Computed values

Formula, System, Method, Remark, "Energy difference from the polar Pca2_1 phase, E − E(Pca2_1) [meV per formula unit]"
m-phase HfO2 (P21/c) containing indium at 6.25% and niobium at 6.25% of all cations, "stress-free, Hf28In2Nb2O64 SQS supercell, one configuration", r²SCAN, not checked against measurements, -53.3
m-Hf0.5Zr0.5O2 (space group P21/c) with substitutional Gd at 6.25% and Ga at 6.25% of cation sites plus charge-compensating vacancies at 3.12% of O sites, "stress-free, Hf14Zr14Gd2Ga2O62 SQS supercell, one configuration", HSE06 on r²SCAN+rVV10 geometries, not checked against measurements, -46.8
monoclinic (P21/c) HfO2 with In on 12.5% of the cation sites and compensating vacancies on 3.12% of the O sites, "stress-free, one quasi-random Hf28In4O62 cell", HSE06 on r²SCAN+rVV10 geometries, not checked against measurements, -65.0
"Hf0.5Zr0.5O2 + 18.8 at.% Fe (cation basis), orthorhombic Pbca, antipolar, with 4.69% of O sites empty to balance the dopant charge", "stress-free, Hf13Zr13Fe6O61 SQS supercell, one configuration", DFT-LDA, not checked against measurements, -8.8
m-phase ZrO2 (P21/c) containing gadolinium at 3.12% and niobium at 3.12% of all cations, "stress-free, Zr30GdNbO64 SQS supercell, one configuration", DFT-LDA, not checked against measurements, -35.7
"Ce:ZrO2 in the antipolar Pbca phase, 9.38 cation% Ce", "stress-free, Zr29Ce3O64 SQS supercell, one configuration", DFT-LDA, not checked against measurements, -7.4
"tetragonal (P42/nmc) ZrO2 co-doped with Y on 12.5% and Ti on 6.25% of the cation sites, with compensating vacancies on 3.12% of the O sites", "stress-free, Zr26Y4Ti2O62 SQS supercell, one configuration", DFT-LDA, the same calculation in r2SCAN+rVV10 missed its lab check; the polar phase is strongly distorted, -44.3
Ni-doped monoclinic HfO2 (P21/c) with Ni on 6.25% of cation sites and charge-compensating vacancies on 3.12% of O sites, "stress-free, Hf30Ni2O62 SQS supercell, one configuration", HSE06 on r²SCAN+rVV10 geometries, not checked against measurements, -70.5
"P42/nmc tetragonal Hf0.5Zr0.5O2, Cd on 3.12% of cation sites, compensating O vacancies on 1.56% of O sites", "stress-free, Zr16Hf15CdO63 SQS supercell, one configuration", r²SCAN+rVV10, this method missed its lab check, 38.9
nonpolar Pbcn phase of Hf0.5Zr0.5O2 with 6.25% cation-site Y and 3.12% anion-site F substitution, "stress-free, Hf15Zr15Y2O62F2 SQS supercell, one configuration", GGA-PBEsol, not checked against measurements, 94.1
monoclinic (P21/c) ZrO2 with La on 12.5% of the cation sites and F on 6.25% of the anion sites, "stress-free, one quasi-random Zr28La4O60F4 cell", GGA-PBEsol, not checked against measurements, -28.8
tetragonal (P42/nmc) HfO2 with Bi on 6.25% of the cation sites and compensating vacancies on 1.56% of the O sites, "stress-free, one quasi-random Hf30Bi2O63 cell", HSE06 on r²SCAN+rVV10 geometries, "the same calculation in r2SCAN+rVV10 missed its lab check; the tetragonal cell is distorted, and is tetragonal only on average", 41.0
"Hf0.5Zr0.5O2 + 3.12 at.% Sr (cation basis), orthorhombic Pbca, antipolar, with 1.56% of O sites empty to balance the dopant charge", "stress-free, Zr16Hf15SrO63 SQS supercell, one configuration", HSE06 on r²SCAN+rVV10 geometries, not checked against measurements, -10.9
"vacancy-compensated antipolar Pbca-Hf0.5Zr0.5O2 (3.12 cation% La, 3.12 cation% Al, 1.56% of O sites vacant)", "stress-free, Hf15Zr15LaAlO63 SQS supercell, one configuration", GGA-PBEsol, not checked against measurements, -16.0
Hf0.5Zr0.5O2 in the tetragonal P42/nmc phase with 12.5% indium and 12.5% tantalum substitution on the cation sublattice, "stress-free, Hf12Zr12In4Ta4O64 SQS supercell, one configuration", r²SCAN, the same calculation in r2SCAN+rVV10 missed its lab check, 35.5
"antipolar orthorhombic (Pbca) ZrO2 with La on 6.25% of the cation sites, Si on 3.12% of the cation sites and compensating vacancies on 1.56% of the O sites", "stress-free, one quasi-random Zr29La2SiO63 cell", r²SCAN+rVV10, not checked against measurements, -2.1
"HfO2 + 9.38 at.% Cd (cation basis), orthorhombic Pbca, antipolar, with 4.69% of O sites empty to balance the dopant charge", "stress-free, Hf29Cd3O61 SQS supercell, one configuration", r²SCAN, not checked against measurements, -9.6
"Si-doped t-ZrO2 (P42/nmc, 3.12% Si on cation sites)", "stress-free, Zr31SiO64 SQS supercell, one configuration", GGA-PBEsol, the same calculation in r2SCAN+rVV10 missed its lab check, -13.6
antipolar orthorhombic (Pbca) HfO2 with Al on 3.12% of the cation sites and Ta on 3.12% of the cation sites, "stress-free, one quasi-random Hf30AlTaO64 cell", GGA-PBEsol, not checked against measurements, -12.2
antipolar o-HfO2 (Pbca) with 6.25% of cation sites occupied by Y and 6.25% by Ta, "stress-free, Hf28Y2Ta2O64 SQS supercell, one configuration", GGA-PBEsol, not checked against measurements, -16.1
antipolar o-HfO2 (Pbca) with 6.25% of cation sites occupied by La and 6.25% by Nb, "stress-free, Hf28La2Nb2O64 SQS supercell, one configuration", r²SCAN, not checked against measurements, -12.9
antipolar o-HfO2 (Pbca) with 3.12% of cation sites occupied by Y and 3.12% by Nb, "stress-free, Hf30YNbO64 SQS supercell, one configuration", GGA-PBEsol, not checked against measurements, -16.6
"vacancy-compensated antipolar Pbca-ZrO2 (12.5 cation% Al, 6.25 cation% Ge, 3.12% of O sites vacant)", "stress-free, Zr26Al4Ge2O62 SQS supercell, one configuration", DFT-LDA, not checked against measurements; the polar phase is strongly distorted, -15.7
"monoclinic (P21/c) ZrO2 with Y on 6.25% of the cation sites, Ce on 3.12% of the cation sites and compensating vacancies on 1.56% of the O sites", "stress-free, one quasi-random Zr29Y2CeO63 cell", r²SCAN, not checked against measurements, -30.5
"tetragonal (P42/nmc) Hf0.5Zr0.5O2 co-doped with Gd on 6.25% and Ge on 3.12% of the cation sites, with compensating vacancies on 1.56% of the O sites", "stress-free, Zr15Hf14Gd2GeO63 SQS supercell, one configuration", HSE06 on r²SCAN+rVV10 geometries, the same calculation in r2SCAN+rVV10 missed its lab check, -9.5
antipolar o-ZrO2 (Pbca) with 3.12% of cation sites occupied by La and 3.12% by Ta, "stress-free, Zr30LaTaO64 SQS supercell, one configuration", r²SCAN, not checked against measurements, -10.3
"monoclinic (P21/c) Hf0.5Zr0.5O2 with Gd on 6.25% of the cation sites, Ti on 3.12% of the cation sites and compensating vacancies on 1.56% of the O sites", "stress-free, one quasi-random Zr15Hf14Gd2TiO63 cell", GGA-PBEsol, not checked against measurements, -48.1
"Te:HfO2 in the antipolar Pbca phase, 6.25 cation% Te", "stress-free, Hf30Te2O64 SQS supercell, one configuration", r²SCAN+rVV10, not checked against measurements, -7.2
HfO2 in the tetragonal P42/nmc phase with 3.12% indium and 3.12% niobium substitution on the cation sublattice, "stress-free, Hf30InNbO64 SQS supercell, one configuration", r²SCAN, the same calculation in r2SCAN+rVV10 missed its lab check, 73.4
"cation-anion co-doped m-Hf0.5Zr0.5O2 (P21/c), Ta on 6.25% of cation sites, N on 3.12% of anion sites", "stress-free, Hf15Zr15Ta2O62N2 SQS supercell, one configuration", GGA-PBEsol, not checked against measurements, -62.9
m-phase HfO2 (P21/c) containing lanthanum at 6.25% and tungsten at 3.12% of all cations, "stress-free, Hf29La2WO64 SQS supercell, one configuration", HSE06 on r²SCAN+rVV10 geometries, not checked against measurements, -46.8
"ZrO2 + 9.38 at.% Ca (cation basis), orthorhombic Pbca, antipolar, with 4.69% of O sites empty to balance the dopant charge", "stress-free, Zr29Ca3O61 SQS supercell, one configuration", DFT-LDA, not checked against measurements; the polar phase is strongly distorted, -23.6